DFT results

formula; symmetry; system; method; remark; result
TlPSeS2; Immm, no. 71; (100) face; r²SCAN+rVV10; -; surface energy 0.24 J/m²
Cu4Al4TeS7; Pm, no. 6; -; SCAN; -; density 3.86 g/cm³
Mg3Hg4Si3S13; P-43n, no. 218; (110) face; r²SCAN+rVV10; perhaps lowered by a distortion; surface energy 0.23 J/m²
Mg2Ti5N8; C2/m, no. 12; -; DFT-r2SCAN; -; bulk modulus 210 GPa
Pd2AuAl; P4/mmm, no. 123; (110) face; DFT-r2SCAN; -; surface energy 1.37 J/m²
AgScTi2Te6; P-31m, no. 162; (0001) face; the study of adsorption in HSE06 (starting from r²SCAN's structures); -; "adsorption energy of H by HSE06 0.93 eV; adsorption energy of CO by HSE06 -0.58 eV; adsorption energy of H less that of CO by HSE06 1.51 eV"
Sr9C28O6; P312, no. 149; -; r²SCAN+rVV10; -; formation energy -0.83 eV per atom
Cs5Ac5Ta6Nb4O35; P4; -; the study of doping limits (r²SCAN, against HSE06's band edges); -; p-type doping limit above the valence-band top 1.47 eV
Y5Pd14; P4/m, no. 83; -; DFT-r2SCAN; -; "density 9.46 g/cm³; energy above competing phases 46 meV/atom; cohesive energy 4.94 eV/atom; states at Fermi level 0.28 per eV per atom"
Mg2NiIn8; P4/mmm, no. 123; (112) face, NM calculation; DFT-r2SCAN; -; work function 3.98 eV
Co3BeSi2; Cmmm; (151) surface; DFT-r2SCAN; -; surface energy 2.19 J/m²
Th3CN2; P-3m1, no. 164; -; DFT-r2SCAN; -; bulk modulus 172 GPa
Pd2GaAlOs4As4Te6; P-1, no. 2; (100) face, slab: large; the study of adsorption in HSE06 (starting from r²SCAN+rVV10's structures); -; adsorption energy of CO by HSE06 -0.38 eV
BiMg4Se2I; I-4, no. 82; Li replacing Mg; the study of a defect (r²SCAN, along one configuration coordinate); -; "room-temperature width of the acceptor's emission band 0.41 eV; defect's Huang-Rhys factor 21.8"
AuCu3-type YPt3; -; (211) face; DFT-r2SCAN; -; work function 4.19 eV
KCoO2; P4/nmm, no. 129; ion: O, by: vacancy, charge: -2, directions: 1; r²SCAN+U (on a learned potential's structures, which DFT didn't relax again where its forces were small, with any size correction from that potential's own relaxations); here with no correction for the supercell's size; migration barrier for O²⁻ by vacancies along the easiest path 1.47 eV
Pt3In2P2; R-3m, no. 166; (01-15) face; r²SCAN+rVV10; -; surface energy 1.05 J/m²
Ga8O11F2; C2/m, no. 12; -; r²SCAN+rVV10; -; "density 5.26 g/cm³; energy above competing phases 50 meV/atom; cohesive energy 4.89 eV/atom"
CaCu3; R-3m, no. 166; (0001) face; DFT-r2SCAN; -; surface energy 0.89 J/m²
MgNiAl6V8O32; R3, no. 146; -; r²SCAN+rVV10; -; "density 3.42 g/cm³; energy above competing phases 128 meV/atom; cohesive energy 5.94 eV/atom"
eulytite (Bi4Si3O12); -; -; DFT-r2SCAN; -; "static permittivity behind the polarons 15.6; mean energy of the longitudinal polar phonons 57 meV"
CuBSe2; P-4m2, no. 115; -; r²SCAN+rVV10; -; bulk modulus 100 GPa
RaAcS2; Fd-3m, no. 227; -; DFT-r2SCAN; -; "shear modulus 31 GPa; Young's modulus 79 GPa"
NaSnSi3P4; C2/m, no. 12; -; r²SCAN+rVV10; -; formation energy -0.26 eV per atom
HgAs2O6; P-31m; -; DFT-r2SCAN; -; "density 7.16 g/cm³; energy above competing phases -55 meV/atom; cohesive energy 3.72 eV/atom"
Be2Si2C3; P-4m2, no. 115; -; DFT-r2SCAN; -; net magnetic moment 0.00 μB per atom
ordered Hf0.75Zr0.25N; P63/mmc, no. 194; He interstitial defect; DFT-r2SCAN; -; "binding energy of one added He atom -3.69 eV; volume that one added He atom takes up 4.2 Å³; change of the cell's net moment with one He atom added 0.00 μB"
GaVCl3; R3c, no. 161; -; DFT-HSE06; -; computed least direct gap 3.69 eV
LaPd5Al2; I4/mmm; -; DFT-r2SCAN; -; volume 16.5 Å³ per atom
MgZnGaSbN4; Pc; -; r²SCAN+rVV10; -; net magnetic moment 0.00 μB per atom
Cu2TiAl; Fm-3m; -; r²SCAN, from the Fermi surface; -; mean plasma frequency 4.88 eV
Zr5Sn3N; P63/mcm, no. 193; -; DFT-r2SCAN; -; "shear modulus 74 GPa; Young's modulus 187 GPa"